Calculated properties

At the LDA level, a two-dimensional structure of WNbS₄ in Cm, #8 (1-layer slab) shows an electron work function of 6.13 eV.
At the PBEsol level, a (101̄0) slab of lithium-intercalated graphite (LiC₆) (7.5 Å thick layer) shows an electron work function of 5.59 eV.